Sn2VS3Se3 in Cm, isolated sheet, 2 layers | PBE+D3(BJ) | magnetic moment per atom 0.11 Bohr magnetons per atom
dicobalt boride in I4/mcm | PBEsol | magnetic moment per atom 0.58 Bohr magnetons per atom [lab value: saturation moment per atom = 0.507 μB (Al2Cu type, bulk magnetic measurements)]
rutile vanadium(IV) oxide (100) surface in P4_2/mnm, 6.8 Å film | PW91 | magnetic moment per atom 0.33 Bohr magnetons per atom
NbFe6Ge6 in P6/mmm, (10-11) surface, 3.8 Å film | PBE | magnetic moment per atom 0.90 Bohr magnetons per atom
Pd2Co2N in P4/mmm | PBE | magnetic moment per atom 0.75 Bohr magnetons per atom
Cu2Co (001) surface in I4/mmm, 5.5 Å film | PBE | magnetic moment per atom 0.55 Bohr magnetons per atom
MoFeSi2 in P2_1 | PBEsol | magnetic moment per atom 0.07 Bohr magnetons per atom
tetrataenite (FeNi), (110) surface, 8.7 Å film | PBE | magnetic moment per atom 1.68 Bohr magnetons per atom
manganese(II) pyrovanadate in C2/m | optB86b-vdW | magnetic moment per atom 0.91 Bohr magnetons per atom
manganese bismuthide (10-10) surface in P6_3/mmc, 3.7 Å film | PBEsol | magnetic moment per atom 1.82 Bohr magnetons per atom
Cr4MgCaO8 in F-43m | PBEsol (remark: not the ground state) | magnetic moment per atom 0.86 Bohr magnetons per atom
thiospinel Ti2LiS4 | PBEsol (remark: doubtful) | magnetic moment per atom 0.00 Bohr magnetons per atom
L12 FeNi3 (111) surface in Pm-3m, 4.0 Å film | PBEsol | magnetic moment per atom 1.18 Bohr magnetons per atom
FePdNi in Imm2, (010) surface, 3.5 Å film | BLYP | magnetic moment per atom 1.40 Bohr magnetons per atom
VTiS4 in P2/m, isolated sheet, 1 layer | PBE+D3(BJ) | magnetic moment per atom 0.09 Bohr magnetons per atom
face-centered cubic cobalt metal (110) surface, 8.7 Å film | PBE | magnetic moment per atom 1.72 Bohr magnetons per atom